First-principles data

Within r2SCAN with spin–orbit coupling, Cl6In5Li (C2/m, No. 12) is found to have a SOC-induced valence-band spin splitting of 0.00 meV, a spin-splitting parameter α of the valence band of 0.00 eV Å, a conduction-band spin splitting of 0.00 meV and a k-linear conduction-band spin-splitting coefficient of 0.00 eV Å.

Within r2SCAN with spin–orbit coupling, C12H44Cl6N6O4 (P-1, No. 2) is found to have a SOC-induced valence-band spin splitting of 0.00 meV, a spin-splitting parameter α of the valence band of 0.00 eV Å, a conduction-band spin splitting of 0.00 meV and a k-linear conduction-band spin-splitting coefficient of 0.00 eV Å.

C11H8Cl2N2OS (P-1, No. 2) was studied in r2SCAN with spin–orbit coupling, where its SOC-induced valence-band spin splitting equals 0.00 meV, its spin-splitting parameter α of the valence band equals 0.00 eV Å, its conduction-band spin splitting equals 0.00 meV and its k-linear conduction-band spin-splitting coefficient equals 0.00 eV Å.

MgV2Rh3Sb3 (Cc) was studied in r2SCAN with spin–orbit coupling, where its SOC-induced valence-band spin splitting equals 15 meV and its conduction-band spin splitting equals 0.00 meV.

Li4O6TaY (C2, No. 5) was studied in r2SCAN with spin–orbit coupling, where its SOC-induced valence-band spin splitting equals 4 meV, its conduction-band spin splitting equals 0.00 meV and its k-linear conduction-band spin-splitting coefficient equals 0.10 eV Å.

Li2AgPS4 (Pmn21) was studied in r2SCAN with spin–orbit coupling, where its SOC-induced valence-band spin splitting equals 9 meV, its spin-splitting parameter α of the valence band equals 0.13 eV Å and its conduction-band spin splitting equals 0.00 meV.

Within r2SCAN with spin–orbit coupling, GeRhTe (P21, No. 4) is found to have a SOC-induced valence-band spin splitting of 240 meV, a conduction-band spin splitting of 32 meV and a k-linear conduction-band spin-splitting coefficient of 0.37 eV Å.

Within r2SCAN with spin–orbit coupling, CsAgTiO3 (C2/c) is found to have a SOC-induced valence-band spin splitting of 0.00 meV, a spin-splitting parameter α of the valence band of 0.00 eV Å, a conduction-band spin splitting of 0.00 meV and a k-linear conduction-band spin-splitting coefficient of 0.00 eV Å.